{"compound": "Ba4NiRe2O12", "space_group": "#160", "method": "DFT-r2SCAN", "remark": "the magnetic order is undecided", "largest atomic moment [μB]": 1.61, "magnetisation [T]": 0.09, "lead of parallel spins over the best other order [meV per magnetic atom]": 0.0}